First-principles data

## bare p(2×2) buckled-dimer (100) surface of silicon modified by adding 6.8 fluorine atoms per square nanometer, recoil ejection of F from the surface, 6.918 eV primary knock-on atom F in the topmost position, 1 F–Si bond to the slab, directed along the normal toward vacuum, 1.18 nm² cell, 0 K, one simulation
r2SCAN molecular dynamics results
kinetic energy of the F along the normal (at 6.73 fs): 5.22 eV
kinetic energy of the F along the normal (at 14.88 fs): 3.23 eV
kinetic energy of the F along the normal (at 25.39 fs): 1.84 eV
kinetic energy of the F along the normal (at 36.53 fs): 1.19 eV
kinetic energy of the F along the normal (at 53.01 fs): 0.78 eV

## fluorinated α-Al2O3(0001), with 15.3 bridging F per nm², recoil ejection of F from the surface, kick along the outward normal to the F atom, which has 2 F-Al bonds to the surface and is outermost, 1.37 nm² cell at 0 K, one trajectory after a recoil of 9.357 eV
r2SCAN molecular dynamics results
kinetic energy of the F along the normal (at 5.65 fs): 8.09 eV
kinetic energy of the F along the normal (at 11.98 fs): 5.95 eV
kinetic energy of the F along the normal (at 18.1 fs): 4.37 eV
kinetic energy of the F along the normal (at 26.81 fs): 2.92 eV
kinetic energy of the F along the normal (at 37.33 fs): 1.96 eV
kinetic energy of the F along the normal (at 49.78 fs): 1.41 eV